First-principles data

| Formula | Space group | System | Theory | Computed Eg [eV] |
|---|---|---|---|---|
| AlGaN2 | P4/nmm | applied [110]–[001] shear of +3% | DFT-HSE06 | 3.3 |
| CsInCl2 | C2/c | on the lattice of CsInBr2 | HISS | 3.7 |
| IrKS2 | P-3m1 | - | DFT-PBEsol | 1.2 |
| CaCu4P2 | R-3m | - | HSE12 | 0.0 |
| BaMg2O3 | Immm | - | DSH | 6.2 |
| CdMgS2Te3Zn3 | Cm | - | DFT-HSE06 | 2.2 |
| Se4WZn | C2/c | - | DFT-HSE06 | 0.0 |
| IrV3Zr2 | R-3m | - | optB88-vdW | 0.0 |
| CuNi4Ti | F-43m | - | DFT-HSE06 | 0.0 |
| GaSbSnTe4 | R3m | - | optPBE-vdW | 0.0 |
| HfO4ScTi2 | P2/m | lattice parameters set to ScHfTi2N4 values | HSEsol | 0.0 |
| InMg2PtSr | I4mm | - | vdW-DF3-opt2 | 0.0 |